Computed values

Compound & Case & Theory & Remark & Indium 3d core-level binding energy minus its mean value in the film without defects [eV] \\
\hline
amorphous InGaZnO4 of low density (5.53 g/cm³) & In atom (with a share of the trapped electrons; neighbours O at 2.02, 2.21 and 2.32 Å; nearest metal Zn at 2.43 Å; 2.98 Å from the defect) at an O vacancy holding one H (charge -1; as H on metal; the missing O was bonded to 3 In and 1 Ga; nearest metals Ga at 1.9 Å, In at 2.6 Å, In at 2.7 Å, In at 3.1 Å and Ga at 3.2 Å) & LAK ΔSCF on r2SCAN geometries & not checked against measurements; a learned potential made the glass; metals trap two of the electrons, and in HSE06 such forms are almost never as stable as charge +1; includes a lasting rearrangement of the glass; without the cell's charged background, about 0.2 eV higher per unit of positive charge & -0.32 \\